Calculations on [Al(NMe2)3]2 adsorbed on bare Cu(111) (molecular adsorption, coverage 0.67 nm⁻²) with r2SCAN+rVV10 yield a shortest bond from adsorbate N to surface Cu of 2.24 Å, a largest change in Al-N bond length on adsorption of 0.089 Å and a largest change in C-N bond length on adsorption of 0.031 Å.